{"formula": "NaNdSe₂", "sg": "R3̄m", "xc": "hybrid DFT (HSE06)", "remark": "4f levels left out", "calculated smallest direct band-gap energy E_g,dir [eV]": 3.32}
{"formula": "FrNa₂SbS₄", "sg": "I4̄2m", "xc": "r²SCAN+rVV10", "enthalpy of formation [eV atom⁻¹]": -0.98}
{"formula": "Ba₂YAg₃Bi₄", "sg": "P4̄m2", "xc": "r²SCAN+rVV10", "Bi 6s electron count per atom (filled states)": 1.8, "occupied Bi 6s band center relative to the Fermi level [eV]": -11.46, "Bi 6p electron count per atom (filled states)": 4.0, "occupied Bi 6p band center relative to the Fermi level [eV]": -2.96}
{"formula": "Hg₂Pt₃O₈", "sg": "R3̄m", "xc": "r²SCAN shifted to the HSE06 gap", "long-wavelength index of refraction": 2.52, "optical dielectric constant": 6.37, "refractive index at 589 nm": 2.70, "long-wavelength Δn": 0.071, "birefringence at 589 nm": 0.031, "threshold energy for direct absorption of 1 per micrometer [eV]": 2.86}
{"formula": "Sc₅PtAu₂", "sg": "Pbam", "xc": "DFT (r2SCAN)", "unscreened Drude ħω_p [eV]": 2.18, "minimum principal-axis bare plasma energy ħω_p,min [eV]": 1.37, "lowest plasmon energy [eV]": 12.47, "LSPR quality factor −ε′/ε″ (λ = 633 nm)": 0.08, "opaque-surface solar absorptance α_sol [%]": 47, "T_vis of a 10 nm film [%]": 33}
{"formula": "BaCu₂In", "sg": "R3̄m", "xc": "DFT (r2SCAN)", "electronic DOS at the Fermi energy [per eV per atom]": 0.53}
{"formula": "Sc₃Ir", "sg": "Cmcm", "xc": "DFT (r2SCAN)", "real part of the relative permittivity at 633 nm": -0.41, "imaginary dielectric function ε_2(633 nm)": 18}
{"formula": "NbIr3Ga2", "sg": "P4/mmm", "xc": "DFT (r2SCAN)", "mean net atomic charge of Nb from Bader analysis [e]": 1.32, "mean net atomic charge of Ir from Bader analysis [e]": -1.02, "mean net atomic charge of Ga from Bader analysis [e]": 0.87}
{"formula": "Sc3Rh4Ga2", "sg": "P-3m1", "xc": "DFT (r2SCAN)", "Sc-3d N(E_F) per eV per Sc atom": 0.59, "Rh-4d N(E_F) per eV per Rh atom": 0.20, "Ga-4s N(E_F) per eV per Ga atom": 0.030, "Ga-4p N(E_F) per eV per Ga atom": 0.51}
{"formula": "C₇H₉NO₆S", "sg": "P1̄", "xc": "r²SCAN + spin-orbit coupling", "magnitude of the valence-band spin splitting [meV]": 0.00, "valence-band spin-splitting coefficient α [eV Å]": 0.00, "spin-splitting energy ΔE (CB) [meV]": 0.00, "conduction band spin splitting parameter α_c [eV Å]": 0.00}
{"formula": "Y₂Cu₂SnGe", "sg": "P3m1", "xc": "DFT (r2SCAN)", "Sn 5p electron count per atom (filled states)": 3.3, "occupied Sn 5p band center relative to the Fermi level [eV]": -2.75, "Ge 4s electron count per atom (filled states)": 1.4, "occupied Ge 4s band center relative to the Fermi level [eV]": -9.15, "Ge 4p electron count per atom (filled states)": 3.3, "occupied Ge 4p band center relative to the Fermi level [eV]": -2.94}
{"formula": "V₁₁Fe", "sg": "Immm", "xc": "DFT (r2SCAN)", "average Bader volume per V atom [Å³]": 12.8, "average Bader volume per Fe atom [Å³]": 15.9}